DFT results

formula & symmetry & case & method & remark & result \\
\hline
AlN (aluminum nitride) & P63mc & ordered substitutional alloy with Sn occupying 1/8 of the Al sites, hexagonal wurtzite, P3m1-symmetric Al7SnN8 cell with no net charge, stretched along [0001], free of lateral and shear stress & DFT-PBEsol & - & true stress at 13.1% elongation 29.3 GPa \\
Cu & Fm-3m & under a constant hydrostatic pressure of 4 GPa, in tension along [100], other stresses relaxed, stress and strain counted from the hydrostatic state & DFT-r2SCAN & past the first instability in r2SCAN & true stress at 40% elongation 31.9 GPa; true stress at 42.5% elongation 31.6 GPa; true stress at 45% elongation 31.2 GPa \\
Si & Fd-3m & in tension along [211], other stresses relaxed & DFT-PBEsol & - & true stress at 15% elongation 18.4 GPa; true stress at 17.5% elongation 19.7 GPa; true stress at 20% elongation 20.3 GPa; true stress at 22.5% elongation 20.3 GPa; true stress at 23.8% elongation 20.3 GPa \\
Ir & Fm-3m & under uniaxial tension along [221], all other stress components relaxed & RPBE & - & true stress at 1% elongation 5.45 GPa; true stress at 2.5% elongation 12.7 GPa; true stress at 5% elongation 22.3 GPa \\
Ge & Fd-3m & constant hydrostatic P = 4 GPa, tension ∥ [100], other σij relaxed, σ and ε referenced to the state under P alone & DFT-r2SCAN & - & true stress at 15% elongation 16.1 GPa; true stress at 17.5% elongation 17.7 GPa; true stress at 20% elongation 19.1 GPa; true stress at 22.5% elongation 20.2 GPa; true stress at 25% elongation 20.6 GPa; true stress at 27.5% elongation 20.0 GPa \\
GaAs (gallium arsenide) & F-43m & ordered substitutional alloy with S occupying 1/8 of the As sites, neutral Ga8As7S supercell, space group F-43m, uniaxial tension along [111], all other stress components relaxed & RPBE & - & true stress at 10.9% elongation 6.45 GPa; true stress at 12.5% elongation 6.30 GPa \\
C & Fd-3m & constant hydrostatic P = 8 GPa, tension ∥ [100], other σij relaxed, σ and ε referenced to the state under P alone & DFT-r2SCAN & - & true stress at 45% elongation 223.0 GPa \\
InAs (indium arsenide) & F-43m & under uniaxial tension along [110], all other stress components relaxed & RPBE & - & true stress at 28.2% elongation 7.87 GPa; true stress at 28.7% elongation 7.84 GPa; true stress at 29.4% elongation 7.69 GPa; true stress at 30% elongation 7.57 GPa \\